Computed values

1. a-InGaZnO4 model prepared by cooling at 3 K/ps, Ga atom (bonded to 4 O; 3.38 Å from the defect) at interstitial H (charge -1; as a hydroxyl; nearest metals Ga at 2.4 Å, Zn at 2.5 Å, Zn at 2.9 Å, Zn at 2.9 Å and Ga at 3.1 Å): r2SCAN (remark: such values missed their lab check; a learned potential made the glass; metals trap two of the electrons, and in HSE06 such forms are almost never as stable as charge +1) C_Q (e²qQ/h) of ⁷¹Ga 8.0 MHz, asymmetry ηQ of the quadrupole coupling tensor 0.49